Calculated properties

[PBEsol ΔSCF on r²SCAN+rVV10 geometries] Ru(0001), with a quarter layer of O in hcp hollows (2×2), surface Ru atom (bonded to 9 Ru, and to O of the adsorbate; 1.2 Å below the adsorbate-free surface's top heavy atom) beside intact adsorbed CF3COOH, coverage 0.99 per nm² (remark: its lab check passed, but had no case like this): core-level Ru 3d5/2 binding energy (from the Fermi level, calibrated to one measured line) = 279.78 eV, core-level Ru 3d5/2 binding-energy shift (relative to the substrate's own line) = -0.21 eV
[RPBE ΔSCF on r²SCAN+rVV10 geometries] clean (110) surface of RuAl, surface Ru atom (bonded to 6 Al and 4 Ru, and to N of the adsorbate; 0.2 Å above the adsorbate-free surface's top heavy atom) beside intact adsorbed N2, adsorption density 1.00 nm⁻² (remark: its lab check passed, but had no case like this; its calibration, in a metal, may not carry over): core-level Ru 3d5/2 binding energy (from the Fermi level, calibrated to one measured line) = 279.12 eV